Simulation summary

At the LAK on r²SCAN geometries level, a Zn atom (bonded to 4 O; 3.25 Å from the defect) at an O vacancy (charge +2; the missing O was bonded to 3 In and 1 Zn; nearest metals In at 2.2 Å, Zn at 2.4 Å, In at 2.4 Å, In at 2.5 Å and Zn at 2.8 Å) in amorphous indium gallium zinc oxide with an atomic ratio of In:Ga:Zn = 2:1:3 (remark: such values missed their lab check; a learned potential made the glass; the sign means little, as η is near 1) shows a QCC C_Q for Zn-67 of 27.3 MHz.
At the LAK on r²SCAN geometries level, a Zn atom (bonded to 4 O; 3.22 Å from the defect) at an O vacancy holding one H (charge +1; as H on metal; the missing O was bonded to 1 Ga and 2 Zn; nearest metals Zn at 1.7 Å, Zn at 1.9 Å, Ga at 2.4 Å, Zn at 2.8 Å and Zn at 2.8 Å) in amorphous Ga-Zn-O with Ga:Zn = 1:5 (remark: such values missed their lab check; a learned potential made the glass) shows a QCC C_Q for Zn-67 of -7.9 MHz.
According to LAK on r²SCAN geometries, a Zn atom (bonded to 4 O; 3.12 Å from the defect) at interstitial H (charge -1; as a hydroxyl; nearest metals Ga at 2.4 Å, Zn at 2.5 Å, Zn at 2.5 Å, Ga at 2.8 Å and Ga at 3.0 Å) in amorphous Ga-Zn-O with Ga:Zn = 1:1 (remark: such values missed their lab check; a learned potential made the glass; metals trap two of the electrons) has a QCC C_Q for Zn-67 of 26.7 MHz.
At the LAK on r²SCAN geometries level, a Zn atom (bonded to 4 O; 3.32 Å from the defect) at interstitial H (charge -1; as H on metal; nearest metals In at 1.9 Å, In at 2.0 Å, Zn at 2.8 Å, In at 2.9 Å and Zn at 3.1 Å) in amorphous In-Zn oxide (In:Zn = 1:2) (remark: such values missed their lab check; a learned potential made the glass; usually not the lowest form at this charge) shows a QCC C_Q for Zn-67 of -20.7 MHz.